DFT results

We ran DD-PBE0 on HSE06 geometries on Si on Hf's site in HfZrO4 (Pc) (polar orthorhombic phase, Hf and Zr in alternate (001) planes, charge +1, spin 1/2, about C1 symmetry, nucleus: Zr with 7 O at 2.10 to 2.22 Å, 2.14 Å from the atom with the most spin) and found that its quadrupole coupling eQVzz/h of ⁹¹Zr is 18.0 MHz and its net spin on the atom (in its Voronoi cell) is -0.008 electrons. We ran r2SCAN on HSE06 geometries on the hydrogen-zirconium pair (H_i–Zr_Si) in α-quartz silica (charge 0, spin 1/2, about C1 symmetry, nucleus: Zr with 4 O at 1.93 to 2.19 Å, part of the defect and with the most spin) (remark: not checked against measurements; this charge is never the stable one; the sign means little, as η is near 1) and found that its quadrupole coupling eQVzz/h of ⁹¹Zr is 45.7 MHz. We ran r2SCAN on HSE06 geometries on a vacancy of O next to a vacancy of O in monoclinic ZrO2 (P21/c) (charge +1, spin 1/2, on the O site with 4 Zr at a mean 2.21 Å and the O site with 3 Zr at a mean 2.09 Å, about C1 symmetry, nucleus: Zr with 7 O at 2.06 to 2.27 Å, 3.41 Å from the atom with the most spin) (remark: not checked against measurements) and found that its quadrupole coupling eQVzz/h of ⁹¹Zr is -28.2 MHz. We ran PBEsol on HSE06 geometries on Zr on Si's site in β-Si3N4 (P63/m) (charge -1, spin 1/2, about Cs symmetry, nucleus: Zr with 5 N at 2.02 to 2.70 Å, part of the defect and with the most spin) (remark: not checked against measurements) and found that its quadrupole coupling eQVzz/h of ⁹¹Zr is -41.0 MHz. When nitrogen substituting for oxygen in zircon (ZrSiO4) (charge 0, spin 1/2, about Cs symmetry, nucleus: Zr with 7 O at 2.12 to 2.30 Å and 1 N at 2.19 Å, 2.19 Å from the atom with the most spin) is calculated with PBEsol on HSE06 geometries, the quadrupole coupling eQVzz/h of ⁹¹Zr is -29.1 MHz and the net spin on the atom (in its Voronoi cell) is -0.002 electrons.